- amorphous Al2O3 with 7.2 OH/nm², (dimethylamino)dimethyl(3,3,3-trifluoropropyl)silane adsorbed, 1.11 nm² periodic slab model: ωB97M-V//r²SCAN+rVV10 (remark: not checked against measurements; one patch of a glass that a learned potential made; the slab has a lower form) adsorption energy for molecular (undissociated) adsorption, negative if favourable -1.59 eV
- GeAsSe (Pnna), interstitial O: r²SCAN+rVV10 with HSE06 band edges (remark: a lower state may be missing) ZPL (h⁺ capture at q = -2) 1.62 eV, lattice relaxation energy for hole capture by the -2 charge state 0.77 eV, full width at half maximum of the emission band at 300 K for hole capture at charge -2 0.47 eV
- amorphous Ga-Zn oxide (Ga:Zn = 2:1), O atom (bonded to 2 Ga and 1 Zn at 1.79 to 2.17 Å), defect-free, quenched sample 2: HSE06 on r²SCAN geometries (remark: such values missed their lab check; a learned potential made the glass) ¹⁷O quadrupolar coupling constant C_Q 4.49 MHz
- the gas-phase dissociative electron attachment e⁻ + Mo(CO)5(PH3) → Mo(CO)5⁻ + PH3: ωB97M-V//ωB97X-D3(BJ) (remark: not checked against measurements) thermochemical threshold at 0 K -0.40 eV
- gas-phase reaction e + VOCl → VCl + O⁺ + 2e: CCSD(T)//ωB97X-D3(BJ) (remark: not checked against measurements; a large triples correction) thermochemical threshold at 0 K 20.31 eV
- amorphous Ta2O5 with 4.7 OH/nm², reaction OH* + BuSH → SBu* + H2O (BuSH = butanethiol), lateral cell area 1.27 nm², under 10 Pa of gas: transition-state theory on rev-vdW-DF2//r²SCAN+rVV10 (remark: not checked against measurements; one patch of a glass that a learned potential made; the slab has a lower form) activation energy from the local Arrhenius slope for gaseous product desorption at 250 °C 0.54 eV, log10[k_des(product) (s⁻¹)] at 250 °C 10.7
- Ru(acac)3(ad) → Ru(acac)2(ad) + acac(ad) at the ruthenium (0001) surface, acac: acetylacetonate: r²SCAN+rVV10//rev-vdW-DF2 (remark: this method puts whole depositions too far uphill; an adsorbed state has a lower form, perhaps behind a barrier) surface reaction energy ΔE, each adsorbate in its own cell -2.05 eV
- unsupported 6-cation-layer Hf0.5Zr0.5O2 (010) slab cleaved from the antipolar Pbca phase, -3% equibiaxial strain, adsorbate-free, plane-by-plane Hf/Zr alternation, hkl relative to a 10.0 × 5.2 × 5.1 Å cell: one-shot HSE06 on r²SCAN+rVV10 orbitals and geometries (remark: not checked against measurements; the k-mesh can miss a band edge) ionisation energy (mean of both faces) 8.48 eV, electron affinity E_vac − EC (avg. of both sides) 3.35 eV, calculated band gap Eg (counting any surface states) 5.13 eV
- hexagonal BN, interstitial Ru atom, using elemental reference phases for the atomic chemical potentials: rev-vdW-DF2 with HSE06 band edges (remark: a lower state may be missing; not checked against measurements) defect formation energy E^f for a mid-gap Fermi level 5.06 eV, q minimizing the formation energy E_f(q) at EF = Eg/2 above the VBM 0.00 e
- second transition state in the aqueous oxidation of the Si-Si bond of Si(SiH3)(OH)2-SiH3 (a cluster model of silicon) by peracetic acid with HF, 3 further explicit waters, etchant at 1 mol/L, its parts already together, multistep oxidation; at this point: Si-O forms, Si-Si breaks, O-O breaks and 3 H transfers: ωB97M-V/SMD//B3LYP-D4 Si–Si(leaving group) Wiberg bond index 0.76, intrinsic atomic orbital partial charge on the central silicon atom 1.15 e, q_IAO(leaving Si) 0.34 e
- zeta-Nb2O5, interstitial Mo atom, dopant-favourable growth limit, μ_Mo − μ_Mo(elemental) = 0 eV: r²SCAN with HSE06 band edges (remark: a lower state may be missing; not checked against measurements) energy of formation for net charge +3 with the electron chemical potential at the VBM -8.63 eV, energy of formation for net charge +2 with the electron chemical potential at the VBM -5.64 eV, energy of formation for net charge +1 with the electron chemical potential at the VBM -2.57 eV, energy of formation for net charge 0 with the electron chemical potential at the VBM 0.78 eV
- hydroxylated (-111) surface of monoclinic HfO2 with 2.3 terminal and 2.3 bridging OH groups per nm², surface Hf atom (bonded to 7 O, and to F of the adsorbate; 1.9 Å below the adsorbate-free surface's top heavy atom) beside reacted ClF3 (split into ClF2 (on Hf) and F (on Hf)), coverage = 0.76/nm2: r²SCAN on r²SCAN+rVV10 geometries (remark: other products may be lower) Hf Bader charge (ground state) 2.67 e, Bader charge of Hf with the core hole (hole charge included) 2.80 e
- F diffusion from below toward the Si-terminated (111) facet of C54 TiSi2, axes a < b < c, 1.5 F atoms/nm², from its most stable site up to 2.15 Å deep to that on the surface: RPBE on rescaled rev-vdW-DF2 geometries (remark: not checked against measurements; the clean surface is partly reconstructed) overall activation barrier Ea (not ZPE-corrected) 0.02 eV
- 1L-In2S3 (α-In2Se3 type), subjected to +4% biaxial strain, after structural optimization of a polar input geometry, tetracoordinate metal beneath hexacoordinate metal: DFT-r2SCAN (remark: not checked against measurements) valence band maximum with respect to the top-surface vacuum level -7.372 eV, conduction band minimum relative to the top vacuum level -6.129 eV
- amorphous In-Ga-Zn-O (In:Ga:Zn = 1:1:2), O atom (of a hydroxyl; neighbours Zn at 1.97 Å (which has 4 O), In at 2.13 Å (6 O); H at 0.986 Å; 0.99 Å from the defect) at interstitial H (charge +1; as a hydroxyl; nearest metals Zn at 2.6 Å, In at 2.6 Å, In at 2.8 Å, Zn at 2.8 Å and Ga at 3.0 Å): DFT-r2SCAN (remark: such values missed their lab check; a learned potential made the glass) ¹⁷O quadrupolar coupling constant C_Q 6.58 MHz, asymmetry parameter η of the electric field gradient tensor 0.58
- YAl3N4 (Cm), W on Al's site, an ordered alloy, on the 2a site with 4 N neighbours at a mean 1.96 Å: DFT-HSE06 dNN(W–N) at q = +3 1.85 Å, magnitude of the W displacement from its lattice site for defect charge +3 0.08 Å, dNN(W–N) at q = +2 1.86 Å, magnitude of the W displacement from its lattice site for defect charge +2 0.05 Å, dNN(W–N) at q = +1 1.94 Å, magnitude of the W displacement from its lattice site for defect charge +1 0.15 Å